Calculated properties

Au2CuSn4 (space group C2/m) by DFT (r2SCAN) -> density of states within about 0.2 eV of the Fermi level 0.320 states/eV per atom
Rh5Co (space group P-3m1), -0.5% biaxial strain in the (0001) plane by rVV10 -> density of states within about 0.2 eV of the Fermi level 1.410 states/eV per atom, spin polarisation near the Fermi level -7.68 %, largest spin moment on one atom 1.786 μB, orbital moment of the most magnetic element 0.107 μB, energy relative to the unstrained cell 1.149 meV/atom, mean in-plane stress, positive in tension -2.689 GPa
NaCl-type CdSe by AM05 -> density of states within about 0.2 eV of the Fermi level 0.316 states/eV per atom, mean Fermi velocity 4.102 10⁵ m/s
IrAgCu2Al4 (space group #156), under uniaxial strain of -1.6% in the [0001] direction by DFT (PBEsol) -> density of states within about 0.2 eV of the Fermi level 0.237 states/eV per atom, energy relative to the unstrained cell 3.048 meV/atom, uniaxial stress, positive in tension -3.961 GPa
RhLi7 (space group #225), +1.12% [001]/[110] shear strain by DFT (r2SCAN) -> density of states within about 0.2 eV of the Fermi level 0.374 states/eV per atom, energy relative to the unstrained cell 0.322 meV/atom, shear stress 0.226 GPa
Sr2Pd3ZnGe4 (space group P-4m2), -1% uniaxial strain along [001] by BEEF-vdW -> density of states within about 0.2 eV of the Fermi level 0.443 states/eV per atom
Ba2RhPdSn4 (space group #38), at a pressure of 3 GPa by BEEF-vdW -> density of states within about 0.2 eV of the Fermi level 0.455 states/eV per atom
WRu (space group #221), keeping the TiRu lattice by hybrid DFT (HSE06) -> density of states within about 0.2 eV of the Fermi level 0.771 states/eV per atom, spin polarisation near the Fermi level 37.20 %, elastic constant C11 255.3 GPa, elastic constant C12 432.4 GPa, elastic constant C44 145.8 GPa, largest spin moment on one atom 0.873 μB
TiAsTe4 (space group P2/m) by HSE06+D3(BJ) -> density of states within about 0.2 eV of the Fermi level 0.330 states/eV per atom
Cu3AlTe4 (space group #121), under uniaxial strain of +1% in the [001] direction by DFT (r2SCAN) -> density of states within about 0.2 eV of the Fermi level 0.601 states/eV per atom
Ni2CuSn (space group #123) by TPSS -> density of states within about 0.2 eV of the Fermi level 0.544 states/eV per atom, mean Fermi velocity 4.672 10⁵ m/s
In2Al2NAs3 (space group #38) by SCAN (remark: doubtful: the average over energy may be far from the value at the Fermi level itself, and can even change the other way) -> density of states within about 0.2 eV of the Fermi level 0.102 states/eV per atom
Hf2MoGe2 (space group P4/mbm) by SG4 -> density of states within about 0.2 eV of the Fermi level 0.283 states/eV per atom
Zn2GaMg (space group Pmma), +2% uniaxial strain along [001], other dimensions held by r²SCAN+SOC -> density of states within about 0.2 eV of the Fermi level 0.301 states/eV per atom
AsTe (space group #225) by v2-sregTM -> density of states within about 0.2 eV of the Fermi level 0.511 states/eV per atom, mean Fermi velocity 15.26 10⁵ m/s
AlB2-type PuB2 by DFT-LDA (remark: not the ground state) -> density of states within about 0.2 eV of the Fermi level 1.803 states/eV per atom, mean Fermi velocity 1.483 10⁵ m/s, spin polarisation near the Fermi level 64.02 %, largest spin moment on one atom 3.472 μB